DFT results

* Ti3Ni4Ge2Si2 in C2/m, neutral H at an interstitial site, 33-atom simulation cell, with respect to the elemental phases: PBEsol formation energy E_f 0.57 eV
* La5Si2Te in Fmmm, neutral La vacancy defect (3-fold site), 32-atom simulation cell, with respect to the elemental phases: vdW-DF-cx (remark: doubtful: it includes the strain energy of another functional's geometry) formation energy E_f 1.83 eV
* Ti5VGa6 in Immm, neutral Ga on the Ti site (site 2 of 3), 36-atom simulation cell, with respect to the elemental phases: r2SCAN formation energy E_f 1.01 eV
* Y4PtGa3 in P1, neutral Ga on the Y site (next to 3 Ga and 4 Pt), 32-atom simulation cell, with respect to the elemental phases: PBEsol formation energy E_f 1.59 eV